According to r2SCAN+rVV10, monoclinic ZnBe3Po2Te2 [C2] has a mass per unit volume of 6.35 g/cc, an energy relative to competing phases of 22 meV per atom and a cohesive energy of 3.21 eV per atom.

At the DFT-r2SCAN level, LaAlSi3O9 [P-6c2] shows a mass per unit volume of 3.85 g/cc, an energy relative to competing phases of 40 meV per atom and a cohesive energy of 6.58 eV per atom.

According to r2SCAN+U, tetragonal CoKO2 [P4/nmm] has a mass per unit volume of 3.78 g/cc and an energy relative to competing phases of -36 meV per atom. In the lab, it shows a density of 3.65 g/cm³ (tetragonal, powder, directly measured, not X-ray density).

At the DFT-PBE level, cubic PtAc [Fm-3m] shows a mass per unit volume of 11.66 g/cc, an energy relative to competing phases of -116 meV per atom, a cohesive energy of 5.76 eV per atom and a D(EF) of 0.49 per eV per atom.

According to DFT-r2SCAN, monoclinic AgYS2 [Pm] has a mass per unit volume of 5.04 g/cc and a cohesive energy of 4.74 eV per atom.

At the DFT-r2SCAN level, CsAlH4 [I41/amd] shows a mass per unit volume of 2.39 g/cc, an energy relative to competing phases of -20 meV per atom and a cohesive energy of 2.57 eV per atom.

According to DFT-r2SCAN, TaNbC2 [I41/amd] has a mass per unit volume of 11.06 g/cc, an energy relative to competing phases of 22 meV per atom, a cohesive energy of 8.07 eV per atom and a D(EF) of 0.32 per eV per atom.

According to DFT-r2SCAN, orthorhombic Zn3AsI3 [Amm2] has a mass per unit volume of 4.99 g/cc, an energy relative to competing phases of 6 meV per atom and a cohesive energy of 2.12 eV per atom.

According to DFT-r2SCAN, orthorhombic Ir2Ca2Ge [Immm] has a mass per unit volume of 8.75 g/cc, an energy relative to competing phases of 73 meV per atom, a cohesive energy of 5.10 eV per atom and a D(EF) of 0.53 per eV per atom.

According to DFT-r2SCAN, NiCuSb2 [Pnnm] has a mass per unit volume of 8.36 g/cc, an energy relative to competing phases of 47 meV per atom, a cohesive energy of 3.51 eV per atom and a D(EF) of 0.48 per eV per atom.

According to DFT-PBEsol, hexagonal AlAcSi [P-6m2] has a mass per unit volume of 6.42 g/cc and a D(EF) of 0.21 per eV per atom.

According to r2SCAN+rVV10, Pt7Rh2Te8 [R-3m] has a mass per unit volume of 11.40 g/cc, an energy relative to competing phases of 47 meV per atom, a cohesive energy of 4.69 eV per atom and a D(EF) of 0.48 per eV per atom.